Calculated properties

| formula | symmetry | system | method | result |
|---|---|---|---|---|
| CaAgIrF6 | P-31c | 193Ir Mössbauer spectrum | r2SCAN meta-GGA | isomer shift against Ir metal (Ir) -3.11 mm/s |
| TaIrZn2 | Pmmn | Mössbauer signal from 193Ir nuclei | r2SCAN meta-GGA | isomer shift against Ir metal (Ir) 1.54 mm/s |
| Ca3CoIrO6 | C2/c | 193Ir Mössbauer spectrum | r2SCAN meta-GGA | isomer shift against Ir metal (Ir) -0.74 mm/s |
| Ti4Co3Ir | R-3m | 193Ir Mössbauer spectrum | r2SCAN meta-GGA | isomer shift against Ir metal (Ir) 2.30 mm/s |
| Y2IrGa6 | C2/m | Mössbauer signal from 193Ir nuclei | r2SCAN meta-GGA | isomer shift against Ir metal (Ir) -0.31 mm/s |
| Pb2MgIrO6 | P21/c | 193Ir Mössbauer spectrum | r2SCAN meta-GGA | isomer shift against Ir metal (Ir) 0.51 mm/s |
| NiRhIr2 | C2/m | 193Ir Mössbauer spectrum | r2SCAN meta-GGA | isomer shift against Ir metal (Ir) 0.61 mm/s |
| Ca2Ir2GaAl | Ibam | Mössbauer signal from 193Ir nuclei | r2SCAN meta-GGA | isomer shift against Ir metal (Ir) 1.70 mm/s |
| La2Ir3Ge | R-3m | Mössbauer signal from 193Ir nuclei | r2SCAN meta-GGA | isomer shift against Ir metal (Ir) 0.39 mm/s |
| Mg3IrIn3Ge2 | P-62m | 193Ir Mössbauer spectrum | r2SCAN meta-GGA | isomer shift against Ir metal (Ir) -0.07 mm/s |
| MoFeIr2 | I4/mmm | 193Ir Mössbauer spectrum | r2SCAN meta-GGA | isomer shift against Ir metal (Ir) 0.90 mm/s |
| HfIrPtCu | Pmmm | Mössbauer signal from 193Ir nuclei | r2SCAN meta-GGA | isomer shift against Ir metal (Ir) 0.23 mm/s |
| SrIrSb | Pnma | Mössbauer signal from 193Ir nuclei | r2SCAN meta-GGA | isomer shift against Ir metal (Ir) -0.20 mm/s |
| Yb6IrO12 | R-3 | 193Ir Mössbauer spectrum | r2SCAN meta-GGA | isomer shift against Ir metal (Ir) 0.72 mm/s |
| Hf2Ti3Ir | P63/mmc | 193Ir Mössbauer spectrum | r2SCAN meta-GGA | isomer shift against Ir metal (Ir) 2.24 mm/s |
| HfZrIr4Zn2 | P4/mmm | Mössbauer signal from 193Ir nuclei | r2SCAN meta-GGA | isomer shift against Ir metal (Ir) -0.13 mm/s |
| Ti3Rh2IrGa3 | P-62m | Mössbauer signal from 193Ir nuclei | r2SCAN meta-GGA | isomer shift against Ir metal (Ir) 0.05 mm/s |
| Sr5Ir2Ga5 | C2/m | 193Ir Mössbauer spectrum | r2SCAN meta-GGA | isomer shift against Ir metal (Ir) 1.26 mm/s |
| Ba2ThIrO6 | Fm-3m | Mössbauer signal from 193Ir nuclei | r2SCAN meta-GGA | isomer shift against Ir metal (Ir) -1.03 mm/s; quadrupole splitting (Ir) 0.00 mm/s |
| SrIrAl6 | P4/mmm | 193Ir Mössbauer spectrum | r2SCAN meta-GGA | isomer shift against Ir metal (Ir) 1.02 mm/s |
| La2IrAu | P2_1/m | Mössbauer signal from 193Ir nuclei | r2SCAN meta-GGA | isomer shift against Ir metal (Ir) 2.61 mm/s |
| Zr3NiIr2Al3 | P-62m | Mössbauer signal from 193Ir nuclei | r2SCAN meta-GGA | isomer shift against Ir metal (Ir) 1.92 mm/s |
| Zr3Ir2Zn3 | P-62m | Mössbauer signal from 193Ir nuclei | r2SCAN meta-GGA | isomer shift against Ir metal (Ir) 2.34 mm/s |
| IrPdZnSn | I-4m2 | 193Ir Mössbauer spectrum | r2SCAN meta-GGA | isomer shift against Ir metal (Ir) -0.97 mm/s |